Formula & Method & E$_{seg}$ relative to the bulk [eV] \\
\hline
interstitial Se in the amorphous film of an a-Ti$_{0.50}$Si$_{0.50}$/Si contact (site 1, 1 Ti and 6 Si neighbors, wide sample 4) & PET-MAD (a learned potential, unrelaxed) & 0.191 \\